Computed values

[hybrid DFT (HSE06)] As_Ga near the HfO₂/GaAs(110) interface, 4.9 Å into GaAs from interface 2, lower (110) face of GaAs against HfO₂, site bonded to 4 As (remark: one site in one model; this method missed its lab check): vertical level above valence band of GaAs (charge +2 to +1) = 0.50 eV, relaxation energy after the vertical transition (charge +2 to +1) = 0.23 eV, vertical level above valence band of GaAs (charge +1 to +2) = 0.04 eV, relaxation energy after the vertical transition (charge +1 to +2) = 0.22 eV, mass-weighted displacement ΔQ between the charge states (+2/+1) = 2.8 amu^½ Å